DFT results

## ordered Hf0.5Zr0.5O2 in Pc, no. 7, Hf vacancy (VHf), M_tot = 0 μ_B at q = -2, M_tot = 1 μ_B at q = -3, metastable state at q = -3
DD-r2SCAN results
remark: a lower electronic state was found; one charge is never the lowest (negative U); such values missed their lab check
Franck–Condon shift dFC in charge state -2, from the geometry of charge state -3: 2.91 eV

## alpha-Al2O3 in R-3c, Pt on Al's site, net spin 1 μB at charge -2 and 0 μB at charge -3
HISS results
remark: one charge is never the lowest (negative U); such values missed their lab check
Franck–Condon shift dFC in charge state -2, from the geometry of charge state -3: 1.69 eV
Huang–Rhys factor in charge state -2, starting from the geometry of charge state -3: 69
effective mode energy in charge state -2, one-dimensional -2/-3 configuration coordinate: 20 meV
Franck–Condon shift dFC in charge state -3, from the geometry of charge state -2: 1.74 eV
Huang–Rhys factor in charge state -3, starting from the geometry of charge state -2: 58
effective mode energy in charge state -3, one-dimensional -2/-3 configuration coordinate: 24 meV

## 4H-SiC, Sc substituting for Si neighboring vanadium substituting for Si, kk configuration on Si sites, total magnetic moment 1 μ_B for q = -1 and 2 μ_B for q = -2
HSE results
remark: the pair isn't bound at some charges; such values missed their lab check
Franck–Condon shift dFC in charge state -1, from the geometry of charge state -2: 0.42 eV
Huang–Rhys factor in charge state -1, starting from the geometry of charge state -2: 5.2
effective mode energy in charge state -1, one-dimensional -1/-2 configuration coordinate: 73 meV
Franck–Condon shift dFC in charge state -2, from the geometry of charge state -1: 0.40 eV
Huang–Rhys factor in charge state -2, starting from the geometry of charge state -1: 5.3
effective mode energy in charge state -2, one-dimensional -1/-2 configuration coordinate: 69 meV

## wurtzite AlN in P63mc, no. 186, Ti substituting for Al (TiAl), spin state with total moment 1 μB for defect charge 0 and 2 μB for defect charge -1
HISS results
remark: such values missed their lab check
Franck–Condon shift dFC in charge state 0, from the geometry of charge state -1: 0.90 eV
Huang–Rhys factor in charge state 0, starting from the geometry of charge state -1: 11
effective mode energy in charge state 0, one-dimensional 0/-1 configuration coordinate: 79 meV
Franck–Condon shift dFC in charge state -1, from the geometry of charge state 0: 0.87 eV
Huang–Rhys factor in charge state -1, starting from the geometry of charge state 0: 11
effective mode energy in charge state -1, one-dimensional 0/-1 configuration coordinate: 72 meV

## c-Si, N–O defect pair (N_i–O_i), spin state with total moment 0 μB for defect charge +1 and 1 μB for defect charge 0
HISS results
remark: one charge is never the lowest (negative U); from an extrapolated curve; such values missed their lab check
Franck–Condon shift dFC in charge state 0, from the geometry of charge state +1: 0.45 eV

## alpha-quartz SiO2 in P3221, Zr on Si's site next to a vacancy of Si, net spin 0 μB at charge -2 and 1 μB at charge -3, in a metastable form at charge -2
HSE results
remark: it has rearranged away from the named sites; the same atoms are lower as another defect; a lower electronic state was found; one charge is never the lowest (negative U); an unsure charge correction; such values missed their lab check
Franck–Condon shift dFC in charge state -2, from the geometry of charge state -3: 2.61 eV
Franck–Condon shift dFC in charge state -3, from the geometry of charge state -2: 4.41 eV

## monoclinic HfO2, W interstitial (W_i), spin state with total moment 1 μB for defect charge +1 and 0 μB for defect charge 0
DD-r2SCAN results
remark: the spin is unsure; such values missed their lab check
Franck–Condon shift dFC in charge state +1, from the geometry of charge state 0: 0.92 eV
Huang–Rhys factor in charge state +1, starting from the geometry of charge state 0: 28
effective mode energy in charge state +1, one-dimensional +1/0 configuration coordinate: 26 meV
Franck–Condon shift dFC in charge state 0, from the geometry of charge state +1: 0.83 eV
Huang–Rhys factor in charge state 0, starting from the geometry of charge state +1: 25
effective mode energy in charge state 0, one-dimensional +1/0 configuration coordinate: 25 meV

## baddeleyite (ZrO2), Au substituting for Zr (AuZr), M_tot = 1 μ_B at q = -2, M_tot = 0 μ_B at q = -3, metastable state at q = -3
HISS results
remark: such values missed their lab check
Franck–Condon shift dFC in charge state -2, from the geometry of charge state -3: 1.60 eV
Huang–Rhys factor in charge state -2, starting from the geometry of charge state -3: 56
effective mode energy in charge state -2, one-dimensional -2/-3 configuration coordinate: 25 meV
Franck–Condon shift dFC in charge state -3, from the geometry of charge state -2: 1.44 eV
Huang–Rhys factor in charge state -3, starting from the geometry of charge state -2: 54
effective mode energy in charge state -3, one-dimensional -2/-3 configuration coordinate: 23 meV